Q: What does harmonic transition-state theory on rev-vdW-DF2 give for the elementary step RuH2(PF3)* + * → RuH2* + PF3* on Ru(0001) (remark: this method missed its lab check on barriers; an earlier saddle may be higher)?
A: The log10 k_fwd (s⁻¹) at 200 °C is 10.3, the log10 k_fwd (s⁻¹) at 300 °C is 10.6, the log10 k_fwd (s⁻¹) at 400 °C is 10.9 and the log10(k_rev/s⁻¹) at 300 °C, per site at unit coverages is 7.5.

Q: What does harmonic transition-state theory on RPBE//rev-vdW-DF2 give for the Mo(110) surface reaction step Al(CH3)2(s) + MoF5(s) → Al(CH3)2F(s) + MoF4(s), with (s) denoting an adsorbed surface species (remark: only an estimate, as no saddle converged)?
A: The log10 of the forward rate coefficient in s⁻¹ per surface site at 200 °C, for unit coverages of the reactants is 9.8, the log10 of the forward rate coefficient in s⁻¹ per surface site at 300 °C, for unit coverages of the reactants is 10.3 and the log10 of the forward rate coefficient in s⁻¹ per surface site at 400 °C, for unit coverages of the reactants is 10.6.

Task: estimate the harmonic transition-state theory on RPBE//rev-vdW-DF2 result for the decomposition of surface-bound CH3CH(CH2)OH to surface-bound CH3C(CH2)OH and hydrogen adatom on Rh(111).
Answer: log10 k_fwd (s⁻¹) at 200 °C 7.4, log10 k_fwd (s⁻¹) at 300 °C 8.4, log10 k_fwd (s⁻¹) at 400 °C 9.2 and log10(k_rev/s⁻¹) at 300 °C, per site at unit coverages 7.1